Formula; Symmetry; Case; Theory; S (900 K, doping 1e+18 cm⁻³) [μV K⁻¹]; S (900 K, doping 1e+19 cm⁻³) [μV K⁻¹]; S (900 K, doping 1e+20 cm⁻³) [μV K⁻¹]; S (900 K, doping 1e+21 cm⁻³) [μV K⁻¹]
TlCu2TaS4; Ama2; electrons; r²SCAN + SOC; -734; -536; -339; -150